Simulation summary

Q: What does GGA-PBEsol give for HgMgNi4Fe2N2 in I4/mmm, tetragonal?
A: The net magnetic moment is 0.39 μB/atom.

Q: What does r2SCAN+SOC give for Pt2Mn in Immm, orthorhombic (remark: not the ground state)?
A: The net magnetic moment is 1.40 μB/atom.

Q: What does HSE give for Co4Ni in Immm (remark: doubtful: the cell isn't fully relaxed)?
A: The net magnetic moment is 1.75 μB/atom.

Q: What does AM05+SOC give for γ′-Co3Ti (+0.75% equibiaxial strain in (001))?
A: The net magnetic moment is 0.67 μB/atom.

Q: What does r2SCAN+SOC give for D03 GaFe3?
A: The net magnetic moment is 1.92 μB/atom.

Task: estimate the GGA-PBEsol result for YTiCu2 in P4/mmm.
Answer: net magnetic moment 0.15 μB/atom

Q: What does PBEsol+SOC give for Sc3Gd3TeO12 in R3, rhombohedral?
A: The net magnetic moment is 1.10 μB/atom.

Q: What does GGA-PBEsol give for Mn2YSiP in I4mm, tetragonal?
A: The net magnetic moment is 0.65 μB/atom.